crystal; space group; functional; density [g/cm³]; mean distance to the nearest neighbour [Å]; lattice constant a [Å]; mean distance from the Al site to its 12 nearest neighbours [Å]
Sc3AlO; Pm-3m; r²SCAN; 3.536; 2.367; 4.371; 3.091